With r2SCAN+rVV10, we obtain for a free-standing (001) slab of polar orthorhombic (Pca21) HfO2 with 2 cation layers (bulk P along [001], H2O surface density of 2 per 26 Å² on each of the two faces) (remark: not checked against measurements; includes the effect of the field from its faces' net charge; it may have no barrier to the lower form; only metastable) an excess normal force per unit width per face along the 5.01 Å cell edge (positive in tension) of -1.70 N/m, an excess stress per surface transverse to the 5.01 Å cell edge (positive values tensile) of 0.66 N/m and an unsigned excess shear stress τ per film face along the cell's 5.01 Å side of 0.15 N/m.